Simulation summary

amorphous Hf58W23Al19 oxide; r2SCAN+rVV10 (remark: a learned potential made the glass); material density: 7.758 g/cc; average number of nearest neighbors per cation: 5.73; mean bond distance: 2.004 Å; formation energy E_f: -3.21 eV atom⁻¹
amorphous Si21.4Mg12.2Y4.6O61.8; r2SCAN with HSE06's shift (remark: a learned potential made the glass); calculated E_Tauc: 6.43 eV; refractive index n at λ = 633 nm: 1.609
amorphous Zr31.4Lu2.4O66.3; r2SCAN (remark: a learned potential made the glass); low-frequency dielectric constant: 25.6
amorphous Hf17.6Ti10.3Y6.5O65.6; r2SCAN (remark: a learned potential made the glass); low-frequency dielectric constant: 20.3
amorphous germanium-arsenic-selenium (39 at.% Ge, 22 at.% As and 39 at.% Se); r2SCAN with HSE06's shift (remark: a learned potential made the glass; this method failed a lab check: Tauc gap, between like materials); calculated E_Tauc: 0.880 eV
amorphous Hf54Mg38Sr8 oxynitride with 6% N; r2SCAN+rVV10 (remark: a learned potential made the glass); material density: 7.224 g/cc; elastic modulus: 130 GPa; average number of nearest neighbors per cation: 5.74; mean bond distance: 2.130 Å; formation energy E_f: -3.31 eV atom⁻¹
amorphous Bi25.1Si12.4O62.5; r2SCAN+rVV10 (remark: a learned potential made the glass); material density: 6.818 g/cc; elastic modulus: 53.8 GPa; average number of nearest neighbors per cation: 4.86; mean bond distance: 2.118 Å; formation energy E_f: -1.95 eV atom⁻¹
amorphous Ta22.4Si4.2La3.6O69.8; r2SCAN with HSE06's shift (remark: a learned potential made the glass); calculated E_Tauc: 4.77 eV; refractive index n at λ = 633 nm: 2.016
amorphous Si91N9 at 2.375 g/cm³; r2SCAN with HSE06's shift (remark: a learned potential made the glass; this method failed a lab check: refractive index); refractive index n at λ = 633 nm: 4.171
amorphous germanium-tellurium-selenium (39 at.% Ge, 13 at.% Te and 48 at.% Se); r2SCAN with HSE06's shift (remark: a learned potential made the glass); refractive index n at λ = 1550 nm: 3.112
amorphous germanium-antimony-tellurium-selenium (22 at.% Ge, 5 at.% Sb, 49 at.% Te and 24 at.% Se); r2SCAN with HSE06's shift (remark: a learned potential made the glass); refractive index n at λ = 1550 nm: 3.696
amorphous Si66Al17Y17 oxynitride with 32% N; r2SCAN+rVV10 (remark: a learned potential made the glass); material density: 3.214 g/cc; elastic modulus: 124 GPa; average number of nearest neighbors per cation: 4.45; mean bond distance: 1.874 Å; formation energy E_f: -2.49 eV atom⁻¹
amorphous Si44Y33La16Sc7 oxide; r2SCAN (remark: a learned potential made the glass); calculated bandgap with tail states: 4.50 eV
amorphous Si63Y25Ta12 oxynitride with 29% N; a learned potential; mass density ρ_m: 4.058 g/cc; number density: 74.95 atoms/nm³; coordination number averaged over all cations: 4.78
amorphous Zn61Sn32Al7 oxide; r2SCAN+rVV10 (remark: a learned potential made the glass); material density: 5.915 g/cc; elastic modulus: 110 GPa; average number of nearest neighbors per cation: 4.86; mean bond distance: 2.009 Å; formation energy E_f: -1.78 eV atom⁻¹
amorphous Ti58Nb36Y6 oxide; r2SCAN (remark: a learned potential made the glass); low-frequency dielectric constant: 28.6
amorphous Si31.3Al7.9Ca2.5O20.4N37.8; r2SCAN+rVV10 (remark: a learned potential made the glass); material density: 2.957 g/cc; elastic modulus: 185 GPa; average number of nearest neighbors per cation: 4.21; mean bond distance: 1.814 Å; formation energy E_f: -1.74 eV atom⁻¹
amorphous gallium-germanium-selenium-sulfur (8 at.% Ga, 30 at.% Ge, 44 at.% Se and 18 at.% S); HSE06 (remark: a learned potential made the glass); calculated band gap E_g excluding band-tail states: 2.32 eV
amorphous Si39Y36Al25 oxynitride with 20% N; r2SCAN (remark: a learned potential made the glass); low-frequency dielectric constant: 11.4
amorphous Zr25.8Nb6.5O67.7; r2SCAN with HSE06's shift (remark: a learned potential made the glass); calculated E_Tauc: 4.41 eV; refractive index n at λ = 633 nm: 2.210
amorphous Al20.7La10.9Nb6O62.4; r2SCAN with HSE06's shift (remark: a learned potential made the glass); calculated E_Tauc: 4.82 eV; refractive index n at λ = 633 nm: 1.896
amorphous germanium-antimony-tellurium-sulfur (29 at.% Ge, 30 at.% Sb, 22 at.% Te and 19 at.% S); r2SCAN with HSE06's shift (remark: a learned potential made the glass; this method failed a lab check: Tauc gap, between like materials); calculated E_Tauc: 0.585 eV
amorphous Al78Ti22 oxide; r2SCAN with HSE06's shift (remark: a learned potential made the glass); calculated E_Tauc: 4.45 eV; refractive index n at λ = 633 nm: 1.852
amorphous In24.7Si8.2Ge4.5O62.5; r2SCAN with HSE06's shift (remark: a learned potential made the glass); refractive index n at λ = 633 nm: 1.919
amorphous Sn16.4In9.6Hf5.7Ga3.9O64.4; r2SCAN+rVV10 (remark: a learned potential made the glass); material density: 6.993 g/cc; elastic modulus: 125 GPa; average number of nearest neighbors per cation: 5.85; mean bond distance: 2.088 Å; formation energy E_f: -2.11 eV atom⁻¹
amorphous La19.8Hf16.8O63.4; r2SCAN with HSE06's shift (remark: a learned potential made the glass); calculated E_Tauc: 5.38 eV; refractive index n at λ = 633 nm: 2.036
amorphous Zn33.3Hf11.1O55.6; r2SCAN (remark: a learned potential made the glass); low-frequency dielectric constant: 15.3
amorphous antimony-tellurium (58 at.% Sb and 42 at.% Te); r2SCAN+rVV10 (remark: a learned potential made the glass); material density: 6.025 g/cc; elastic modulus: 25.1 GPa; mean coordination number: 2.79; mean bond distance: 2.910 Å; formation energy E_f: 0.0462 eV atom⁻¹
amorphous arsenic-selenium (44 at.% As and 56 at.% Se); a learned potential; mass density ρ_m: 4.251 g/cc; number density: 33.17 atoms/nm³; mean coordination number: 2.448
amorphous Zr49Nb37Ti14 oxide; r2SCAN with HSE06's shift (remark: a learned potential made the glass); calculated E_Tauc: 4.22 eV; refractive index n at λ = 633 nm: 2.235
amorphous germanium-arsenic-tellurium-selenium (24 at.% Ge, 10 at.% As, 42 at.% Te and 24 at.% Se); r2SCAN (remark: a learned potential made the glass); low-frequency dielectric constant: 17.6
amorphous Si66Al22B12 oxynitride with 42% N; r2SCAN with HSE06's shift (remark: a learned potential made the glass); calculated E_Tauc: 5.28 eV; refractive index n at λ = 633 nm: 1.714